| Compound | Symmetry | System | Functional | Remark | Result |
|---|---|---|---|---|---|
| Rh-In compound Rh$_{2}$In$_{9}$ | P2$_{1}$/c | - | r2SCAN | - | total solar absorptance of a smooth, flat surface 33 %; quasi-static Q$_{LSPR}$ (−ε$_{1}$/ε$_{2}$) at 633 nm 0.20; R at 633 nm 66 %; visible light transmittance of a film 10 nm thick 13 %; polarization contrast in reflectance at 633 nm 4 points; E$_{p}$,mid/E$_{p}$,max of the three principal plasma energies 0.93 |
| niobium nickel phosphide NbNiP$_{2}$ | Pnma | - | r²SCAN, from the Fermi surface | - | average unscreened plasma frequency 2.74 eV |
| LiN$_{3}$ (lithium azide) | C2/m | - | r²SCAN+rVV10 | - | pressure derivative of the average refractive index (dn/dP) 13.54 10⁻³ per GPa; maximum acousto-optical figure of merit n⁶p²/(ρv³) for longitudinal sound waves 14.05 10⁻¹⁵ s³/kg; highest value of the Brillouin figure n⁷p²/(ρv) 1659.6 10⁻⁹ m² s/kg |
| Li$_{3}$B$_{4}$C$_{4}$ | P$\bar{6}$m2 | - | r²SCAN+rVV10 | - | ρ 2.06 g/cc; cohesion energy 5.83 eV/atom; N(E$_{F}$) 0.172 per eV per atom |
| LiBi2SbO6 | R3 | - | HSE06 | - | high-frequency dielectric constant 4.54; lowest optical phonon frequency ω$_{opt}$(Γ) 75 cm^-1; highest optical phonon frequency for q → 0 including the nonanalytic term 675 cm^-1 |
| rubidium iridium silicide RbIr$_{4}$Si$_{3}$ | P4/mmm | - | r2SCAN | - | electrical resistivity at 300 K 11.9 micro-ohm cm |
| rubidium copper tantalum sulfide Rb$_{2}$CuTaS$_{4}$ | Fddd | - | r²SCAN+rVV10 with independent particles and HSE06's gap, where absorption reaches 1 per μm | by direct transitions alone, 0.35 eV above the indirect gap | photon energy at which the absorption coefficient reaches 1 μm⁻¹ 3.29 eV |
| Pt-Cu-Be compound PtCuBe | Cmcm | - | r2SCAN | - | enthalpy of formation -0.46 eV/atom |
| Th-Ru-Zn compound Th$_{2}$RuZn | Amm2 | - | r2SCAN | - | formation energy with respect to competing phases 52 meV per atom; N(E$_{F}$) 0.74 per eV per atom |
| KTeS | I-42d | - | r²SCAN+rVV10 | - | atomic volume 32.5 Å^3/atom |
| strontium nickel antimonide SrNiSb | I4$_{1}$md | - | PBEsol with the coupling to phonons | - | Sommerfeld constant γ 4.87 mJ/(mol K²) |
| thorium carbide Th$_{6}$C | C2/m | - | r²SCAN, for the best-conducting or the mean polarisation | - | E$_{pl}$ of the lowest plasmon mode (best-conducting or average polarization) 12.97 eV |
| platinum nickel germanide Pt$_{2}$NiGe | I4/mcm | wavelength: 633, thickness: 10 | PBE | - | minimum ħω_p over polarizations 1.43 eV; R at 633 nm 68 %; quasi-static Q$_{LSPR}$ (−ε$_{1}$/ε$_{2}$) at 633 nm 0.05; L* 85; CIELAB a* -1; b* 7 |
| orthorhombic lithium magnesium nitride | - | - | r2SCAN | - | electron density-of-states effective mass 0.56 m_e; minimum directional electron effective mass 0.35 m_e; electron effective mass in the heaviest direction 0.45 m_e; interband spacing to the next-higher band at the electron band edge 0.04 eV; m*$_{DOS}$,h 3.03 m_e; hole effective mass in the lightest direction 0.84 m_e |
| lithium magnesium fluoride Li$_{2}$MgF$_{4}$ | Cmmm | - | r²SCAN+U | - | total magnetic moment per atom 0.00 μB per atom |
| Zr-Re-Ga compound Zr$_{4}$ReGa$_{3}$ | I4/mcm | - | PBE | - | minimum directional plasma frequency 2.20 eV; maximum plasma frequency over all directions 2.56 eV; root mean square Fermi velocity 2.00 10⁵ m/s; ρλ figure of merit 19.6 10⁻¹⁶ Ω m²; minimum ρλ over the transport axes 17.2 10⁻¹⁶ Ω m²; resistivity–mean free path product along the least favorable axis 21.0 10⁻¹⁶ Ω m² |